DFT results

tetragonal CuLaSb<sub>2</sub>O<sub>7</sub>Cl in P4/mmm by HSE06 => magnetic moment per atom 0.09 Bohr magnetons per atom
monoclinic Mn<sub>2</sub>CaCs<sub>2</sub>Te<sub>4</sub> in C2/m, +1.6% biaxial strain parallel to (010) by PBEsol+DMFT => maximum PM-phase persistent d-shell moment 4.797 μB, maximum short-time (τ = 0) d-shell moment 4.819 μB
2H-WTe<sub>2</sub> by TM (remark: doubtful) => hole effective mass (harmonic mean over directions) 0.469 mₑ
tetragonal GaNi<sub>3</sub> in I4/mmm by PBEsol+DMFT => maximum PM-phase persistent d-shell moment 0.215 μB, maximum short-time (τ = 0) d-shell moment 1.019 μB, quasiparticle mass enhancement factor m*/m<sub>b</sub> 1.696